1. CaZnIn (I4/mmm): DFT (PBEsol) density of states within about 0.2 eV of the Fermi level 0.478 states/eV per atom, shear modulus (Hill average) 25.40 GPa, Young's modulus (Hill average) 63.45 GPa, elastic constant C11 79.42 GPa, elastic constant C12 13.08 GPa, elastic constant C13 30.82 GPa